Simulation summary

Q: What does PBEsol, from the optical spectrum give for Mg5InGa in P4/mmm, tetragonal (wavelength: 250, thickness: 10)?
A: The free-carrier plasma frequency ωp is 5.31 eV.

Q: What does r²SCAN give for dolomite-type BaSn(BO3)2?
A: The static dielectric constant κ is 10.1.
Measurements on BaSn(BO3)2 (R-3) find a static permittivity of 8.5 (ceramic, commercial LTCC product).

Q: What does DD-r²SCANH with spin-orbit coupling give for KIBr2Cl2 in I4cm, tetragonal?
A: The calculated bandgap is 3.61 eV.

Task: estimate the r²SCAN result for LuNi2In in Fm-3m.
Answer: ρ_calc 10.52 g cm⁻³, signed distance to the hull of all other phases (positive above) 54 meV per atom, cohesive energy (E_coh) 4.42 eV/atom and Fermi-level density of states 0.58 per eV per atom

Q: What does GGA-PBEsol give for Na5SbS4Br2 in Amm2, orthorhombic?
A: The magnetic moment is 0.00 μB per atom.

Q: What does HSE give for strontium monoxide in P63/mmc, hexagonal?
A: The calculated bandgap is 4.71 eV.
Experimentally, SrO (phase not stated) has a band gap of 5.7 eV (indirect, approximate).

Q: What does HSE give for alpha-lithium boronitride?
A: The calculated direct band gap is 5.24 eV.

Task: estimate the r²SCAN result for SrUON2 in Imma, orthorhombic.
Answer: calculated bandgap 0.88 eV

Task: estimate the r²SCAN result for Pb2DyTaO6 in Imm2, orthorhombic.
Answer: formation energy -2.45 eV/atom

Q: What does r²SCAN give for barium perrhenate in R-3, rhombohedral?
A: The magnetic moment is 0.00 μB per atom.

Task: estimate the r²SCAN+rVV10 result for MoOClF in Immm, orthorhombic.
Answer: ρ_calc 4.13 g cm⁻³, signed distance to the hull of all other phases (positive above) 88 meV per atom, cohesive energy (E_coh) 4.71 eV/atom and Fermi-level density of states 0.29 per eV per atom

Task: estimate the a constant relaxation time in r²SCAN with spin-orbit coupling result for NaCdSb in Pnma (temperature: 600).
Answer: Seebeck coefficient S at 600 K and zero doping -188 μV/K